r2SCAN meta-GGA gives tetragonal intermetallic NiRh4Al5 in P4/m a V/N of 13.0 Å^3/atom. DFT (PBEsol) predicts that orthorhombic Pb2MgSe2Te in Immm has a V/N of 27.3 Å^3/atom. DFT (PBEsol) gives monoclinic ordered Mg2Ta0.5Nb0.5N3 in Cm a V/N of 13.1 Å^3/atom. rigid-ion Morse (force field) predicts that tetragonal ordered Mg0.75Zn0.25O in I4/mmm has a V/N of 9.4 Å^3/atom.